Formula & System & Functional & Remark & Formation energy [eV/atom] \\
\hline
Mo$_3$NbV$_2$S$_{12}$ & atomically thin sheet & DFT (LDA) & doubtful: it includes the strain energy of another functional's geometry & -1.0 \\